{"formula": "NiCu₄Au", "sg": "C2/m", "xc": "r2SCAN", "imaginary part of the interband dielectric function at 3 eV": 9.1, "imaginary part of the interband dielectric function at 5 eV": 5.5}
{"formula": "lead thiocyanate (Pb(SCN)₂)", "sg": "C2/c", "xc": "r2SCAN shifted to the HSE06 gap + SOC", "lowest photon energy with direct absorption coefficient α_dir ≥ 1 μm⁻¹ [eV]": 3.08, "calculated offset of the absorption onset above the band gap [eV]": 0.10, "lowest photon energy with direct absorption coefficient α_dir ≥ 10 μm⁻¹ [eV]": 3.27, "direct-transition absorption coefficient α(589 nm) [per μm]": 0.00, "theoretical maximum power conversion efficiency of a 0.5 μm thick solar cell from direct absorption [%]": 3.5}
{"formula": "LiNbO3-type manganese titanate", "xc": "r2SCAN+U", "spacing between the uppermost valence band and the next one of like spin [eV]": 0.00}
{"formula": "NiPaU₂S₅", "sg": "Cmc2₁", "xc": "r2SCAN", "Vzz at the Ni nucleus [×10²¹ V/m²]": 3.80, "Ni quadrupolar asymmetry parameter ηQ": 0.27, "magnitude of the Ni quadrupole coupling constant [MHz]": 14.9, "highest ν_NQR(Ni) [MHz]": 7.54}